First-principles data

crystal	symmetry	system	method	remark	result
TaW	Cmmm	+2.4% biaxial strain in the (001) plane	PET-OMat-S (machine-learned potential)	-	lowest optical phonon at the zone centre (negative if imaginary) 136.5 cm⁻¹
ordered NbAs0.25P0.75	#5	+2% uniaxial strain along [010]	PBEsol	-	lattice constant a 4.713 Å; lattice constant b 11.59 Å; lattice constant c 4.713 Å; density 6.963 g/cm³; mean distance to the nearest neighbour 2.532 Å; shortest distance from Nb to its first shell of neighbours 2.521 Å
KLiWCl6	#216	-	SevenNet-l3i5 (machine-learned potential)	-	energy of formation -1.23 eV/atom
Ga3P2As	#119	on the lattice of In3P2As	GFN1-xTB (tight binding)	-	elastic constant C44 28.22 GPa; Poisson's ratio (Hill average) 0.145; longitudinal speed of sound in a polycrystal 4.210 km/s; transverse speed of sound in a polycrystal 2.713 km/s; elastic Debye temperature 295.4 K
Hf2Ti2VN5	I4/mmm	-	MACE-MPA-0 (machine-learned potential)	-	bulk modulus 245 GPa
AuScTe2	#164	-	r2SCAN+rVV10	-	energy of formation -0.78 eV/atom
CuAuBr2	#166	-	PET-OMat-S (machine-learned potential)	-	energy of formation -0.04 eV/atom
Nb2TiRe	#10	-	PBEsol	-	density of states within about 0.2 eV of the Fermi level 1.026 states/eV per atom; mean Fermi velocity 4.029 10⁵ m/s
Ru7Co	#47	-	PBE	-	volume 13.5 Å³/atom
In5GaBi6	#115	+1.5% biaxial strain in the (100) plane	PBEsol	-	volume 28.9 Å³/atom
cubic NaTaO3	Pm-3m	+2% biaxial strain in the (001) plane	r2SCAN	doubtful	hole mass (harmonic mean over directions) 1.647 m_e
AlCl3	#12	-	HSE06	-	computed band gap 6.58 eV